Computed values

LAK on r²SCAN geometries gives an O atom (of a hydroxyl; neighbours Ga at 1.84 Å (which has 4 O), Ga at 1.95 Å (4 O); H at 1.002 Å; 1.0 Å from the defect) at an O vacancy holding two H (charge +2; as one H on metal and a hydroxyl; the missing O was bonded to 3 Ga; nearest metals Ga at 1.8 Å, Ga at 2.1 Å, Ga at 2.1 Å, Ga at 3.1 Å and Ga at 3.6 Å) in amorphous In-Ga mixed oxide with a molar In-to-Ga ratio of 1:5 (remark: such values missed their lab check; a learned potential made the glass) a ¹⁷O quadrupolar coupling constant C_Q of 7.11 MHz and an EFG asymmetry parameter η of 0.46.